Simulation summary

We ran PBEsol + Boltzmann transport with a constant mean free path on Ir3ScSi7 (R-3c, No. 167) (structure optimized with r2SCAN) (remark: not checked against measurements; its Fermi surface is small, so slight doping could change this greatly) and found that its orbital magnetoresistance with the field perpendicular to the current (three-axis average, field × mean free path = 100 T nm) is 2.2 %, its orbital magnetoresistance with the field perpendicular to the current (three-axis average, field × mean free path = 1000 T nm) is 140 %, its longitudinal orbital MR (three-axis average, field × mean free path = 100 T nm) is 0.49 % and its longitudinal orbital MR (three-axis average, field × mean free path = 1000 T nm) is 12 %.

When Tm-doped m-Hf0.5Zr0.5O2 (P21/c), 18.8 cat% Tm, with 4.69% compensating O vacancies (zero pressure, one Hf13Zr13Tm6O61 SQS) is calculated with DFT-LDA, the orientationally averaged static dielectric constant, clamped cell is 17.3, the lowest principal clamped static permittivity ε^S is 15.4, the second-largest principal static permittivity at constant strain is 17.7 and the highest principal static k value at fixed strain is 18.9.

We ran r2SCAN with semicore states on an O atom (bonded to 1 In and 2 Zn at 1.89 to 2.04 Å) in amorphous In-Ga-Zn oxide (In:Ga:Zn = 4:2:3) (defect-free, quenched sample 2) (remark: such values missed their lab check; a learned potential made the glass) and found that its nuclear quadrupole coupling constant C_Q of ¹⁷O is 3.91 MHz.

When the reaction Si2H6(g) → SiH3* + SiH3* (dissociative adsorption) at the two atoms of one dimer (bare Si and bare Si) on H-terminated Si(001)-(2×1) apart from the reaction site, with one C atom in the nearest equivalent top-layer site not bonded to the reaction site (2.36 nm² surface cell) is calculated with transition-state theory on HSE06-D3(BJ)//r2SCAN+rVV10 (remark: r2SCAN+rVV10 missed its lab check on barriers), the lg(r/s⁻¹) per free surface site, gas → TS, 1 Torr, 400 °C is 2.6, the lg(r/s⁻¹) per free surface site, gas → TS, 1 Torr, 600 °C is 2.5, the lg(r/s⁻¹) per free surface site, gas → TS, 1 Torr, 800 °C is 2.4, the lg(r/s⁻¹) per free surface site, gas → TS, 1 Torr, 1000 °C is 2.3, the log k (base 10, s⁻¹) referenced to the adsorbed state, T = 400 °C is 9.5 and the log k (base 10, s⁻¹) referenced to the adsorbed state, T = 600 °C is 10.1.